Computed values

At the r2SCAN meta-GGA level, orthorhombic AlTb in Pbcm shows an rms atomic displacement of terbium per Cartesian direction at 298 K of 0.088 Å and an rms atomic displacement of aluminum per Cartesian direction at 298 K of 0.088 Å.